First-principles data

When Li2InGaSe2Te2 [C2, #5] is calculated with HSE, the calculated smallest valence-to-conduction band gap at the same k-point is 2.593 eV. When Ne [P63/mmc, #194] is calculated with HSEsol (remark: doubtful), the m_h* (harmonic average over directions) is 6.004 mₑ. We ran r²SCAN on CuHgGe2P3As [P1, #1] and found that its volume per atom is 21 A^3/atom. We ran GGA-PBEsol on Zr3NbAl2C2 [P-3m1, #164] (P-3m1-ordered, unlike-pair fraction 0%) and found that its E_form is -0.7 eV atom⁻¹. We ran r²SCAN on In4GaSb5 [R-3m, #166] and found that its DOS within ~0.2 eV of E_F is 0.575 states/eV per atom. We ran r²SCAN on Si5Ge3C2 [Cm, #8] (external pressure of 9 GPa) and found that its volume per atom is 15 A^3/atom. We ran HSE06+D3 on CuSnO2 [Imma, #74] (remark: not the ground state) and found that its density is 5.164 g/cm3, its mean nearest-neighbour (NN) spacing is 2.009 angstrom, its a-axis lattice constant is 5.354 angstrom, its lattice parameter b is 5.422 angstrom, its lattice parameter c is 9.493 angstrom and its average nearest-neighbor distance at the 4-coordinate Cu site is 1.939 angstrom. When WMoTe4 [Amm2, #38] is calculated with r2SCAN+rVV10, the a-axis lattice constant is 3.558 angstrom, the lattice parameter b is 14.54 angstrom, the lattice parameter c is 6.130 angstrom, the density is 8.274 g/cm3 and the mean nearest-neighbour (NN) spacing is 2.723 angstrom. We ran r²SCAN on Co4AsP3Se4 [Cm, #8] and found that its DOS within ~0.4 eV of E_F is 0.117 states/eV per atom. When C4H7BrINTe2 [Cc, #9] (external pressure of 9 GPa) is calculated with GLLB-SC, the effective mass of electrons is 1.48 mₑ. We ran GGA-PBEsol on La3CuGeS7 [P63, #173] and found that its density is 4.899 g/cm3, its mean nearest-neighbour (NN) spacing is 2.380 angstrom, its a-axis lattice constant is 10.23 angstrom, its lattice parameter c is 5.818 angstrom and its average nearest-neighbor distance at the 4-coordinate Ge site is 2.222 angstrom. As measured, La3CuGeS7 (P63) has a = 10.3 Å (hexagonal). We ran SevenNet-0 (machine-learned potential) on Ba2Au2Sn [C2/c, #15] (remark: without LO-TO splitting) and found that its highest phonon wavenumber at q = 0 (without LO–TO splitting) is 90 cm^-1.